Computed values

With r2SCAN ΔSCF on HSE06 geometries, we obtain for an O atom (bonded to 2 Si at 1.62 to 1.70 Å with an angle of 129°; 3.3 Å from the defect's centre; 1.1 Å into the amorphous SiO2 from the Si/SiO2 interface at the channel's lower face) at a Si dangling bond (backed by three Si) (charge -1; 0.3 Å into the Si from the Si/SiO2 interface at the channel's lower face) in a stack of HfO2/SiO2 on Si(001) (model 2) (remark: atoms' shifts narrowly missed their lab check; one small model of the interface) an O 1s core-level shift (CLS) referenced to the mean binding energy within the a-SiO2 on the channel's upper side in the absence of the defect of -1.58 eV.
Calculations on an O atom (neighbours Zn at 1.87 Å (which has 4 O), Zn at 1.89 Å (4 O), Zn at 1.89 Å (5 O); 1.98 Å from the defect) at an O vacancy (charge +2; the missing O was bonded to 1 Ga and 3 Zn; nearest metals Zn at 1.8 Å, Zn at 2.3 Å, Zn at 2.3 Å, Ga at 2.3 Å and Ga at 3.2 Å) in amorphous In-Ga-Zn oxide (In:Ga:Zn = 1:1:4) with HSE06 ΔSCF on r2SCAN geometries (remark: not checked against measurements; a learned potential made the glass; includes a lasting rearrangement of the glass; without the cell's charged background, about 0.2 eV higher per unit of positive charge) yield a ΔE_B(O 1s) with respect to the pristine-film O average of -0.74 eV.
Calculations on an O atom (neighbours Ga at 1.82 Å (which has 4 O), Ga at 1.84 Å (4 O), Zn at 2.12 Å (4 O); 2.24 Å from the defect) at an O vacancy (charge +2; the missing O was bonded to 1 Ga and 3 Zn; nearest metals Zn at 1.9 Å, Zn at 2.4 Å, Ga at 2.8 Å, Zn at 3.0 Å and Zn at 3.1 Å) in amorphous mixed oxide of indium, gallium and zinc in the atomic proportions 1:3:6 with HSE06 ΔSCF on r2SCAN geometries (remark: not checked against measurements; a learned potential made the glass; without the cell's charged background, about 0.2 eV higher per unit of positive charge) yield a ΔE_B(O 1s) with respect to the pristine-film O average of 0.55 eV.
With PBEsol ΔSCF on HSE06 geometries, we obtain for an O atom (bonded to 2 Hf at 1.93 to 1.96 Å with an angle of 121°; 5.2 Å from the defect's centre; 0.3 Å into the monoclinic HfO2 from the interface) at interstitial H (charge -1; 1.3 Å into the amorphous SiO2 from the interface) in a stack of monoclinic-phase (001) HfO2 on top of a-SiO2 (remark: atoms' shifts narrowly missed their lab check; one small model of the interface) an O 1s chemical shift relative to the same atom in the absence of the defect of -0.17 eV, an initial-state contribution to the O 1s core-level shift relative to the same atom without the defect of -0.18 eV and an O 1s ΔBE, final-state part (with defect minus without, same atom) of 0.01 eV.
Calculations on an O atom (in C5H6HfO; bonded to H and Hf, and to Hf of the surface) of the adsorbed product of the step (O)2Hf(C5H5)(NMe2)* + H2O → (O)2Hf(C5H5)(OH)* + HNMe2 (earlier: HfCp(NMe2)3 binds at O-H and loses NMe2 as HNMe2, then the grafted group loses NMe2 as HNMe2 to another O-H) on OH-terminated m-HfO2(-111) (terminal OH: 2.3 nm⁻², bridging OH: 2.3 nm⁻²) (adsorption density 0.76 nm⁻²) with r2SCAN ΔSCF on r2SCAN+rVV10 geometries (remark: not checked against measurements; the product may have lower forms) yield a ΔE_B(O 1s) relative to O bound to 2 H in H2O(g) of -3.35 eV, an initial-state component of the O 1s binding energy shift with respect to O coordinated by 2 H atoms in gaseous H2O of -0.08 eV and a final-state effect on the O 1s core-electron binding energy shift from O bonded to 2 H in gaseous H2O of -3.27 eV.
Calculations on an O atom (bonded to 2 Al at 1.73 to 1.78 Å and 1 Zn at 1.91 Å; 2.9 Å from the defect's centre; 0.8 Å into the amorphous Al2O3 from the interface) at an O vacancy with added 2 H (charge +2; 0.1 Å into the amorphous Al2O3 from the interface) in a stack of amorphous Al2O3/amorphous InGaZn4O7 heterostructure with r2SCAN ΔSCF on HSE06 geometries (remark: atoms' shifts narrowly missed their lab check; one small model of the interface; includes a wider rearrangement of the stack; atoms move off their sites; includes this model's interface dipole) yield an O 1s chemical shift from the average binding energy in the bulk-like region of the amorphous InGaZn4O7 in the absence of the defect of 0.90 eV.
With HSE06 ΔSCF, we obtain for an O atom (bonded to 4 Al at 1.78 to 2.15 Å; 2.4 Å from the defect's centre; 4.9 Å into the amorphous Al2O3 from the interface at the Ga face (0001) of Al0.25Ga0.75N) at an O vacancy (charge 0; 3.9 Å into the amorphous Al2O3 from the interface at the N face (000-1) of Al0.25Ga0.75N) in a stack of Al2O3 on (0001)-oriented Al0.25Ga0.75N (remark: atoms' shifts narrowly missed their lab check; one small model of the interface; the glass has partly ordered) an O 1s chemical shift from the average binding energy in the bulk-like region of the amorphous Al2O3 in the absence of the defect of -0.31 eV.
With HSE06 ΔSCF on r2SCAN+rVV10 geometries, we obtain for an O atom (bonded to C, and to Zr of the surface; accepting an H bond from O) of intact adsorbed acetylacetone (enol) on clean (-111) face of ZrO2 in the monoclinic phase (adsorption density 0.75 nm⁻²) (remark: not checked against measurements; at best metastable, as a reacted form is lower) an O 1s XPS chemical shift from O bound to C in gas-phase acetylacetone (Hacac) of -1.31 eV.